Simulation summary

With DFT (r2SCAN), we obtain for Cr4RuIr3 [I4/mmm] a volume of 13.6 Å³ per atom.
Calculations on InPu2F8 [Cm] with DFT (r2SCAN) yield a volume of 15.7 Å³ per atom.
With DFT (r2SCAN), we obtain for TaNbFe2B2 [Amm2] a volume of 11.5 Å³ per atom.
With DFT (r2SCAN), we obtain for Ca2Rh4Sn3Sb [P-4m2] a volume of 21.3 Å³ per atom.
With DFT (r2SCAN), we obtain for Sr(BF4)F [C2/c] a volume of 18.1 Å³ per atom.
With r²SCAN+U+rVV10, we obtain for CoI2F2 [Cmmm] a volume of 21.7 Å³ per atom.
With DFT (r2SCAN), we obtain for Ba3In4Ge2 [C2/m] a volume of 33.0 Å³ per atom.
Calculations on Cs4NaAu3 [Pmm2] with DFT (r2SCAN) yield a volume of 45.1 Å³ per atom.
With DFT (r2SCAN), we obtain for Li4Yb3Si2N6 [C2/m] a volume of 11.1 Å³ per atom.
With DFT (r2SCAN), we obtain for Y2Pt3AgSi4 [P-4m2] a volume of 17.4 Å³ per atom.
Calculations on K5CoO2Se [P4/mmm] with r²SCAN+rVV10 yield a volume of 26.7 Å³ per atom.
With r²SCAN+rVV10, we obtain for Y2InS [R3m] a volume of 25.0 Å³ per atom.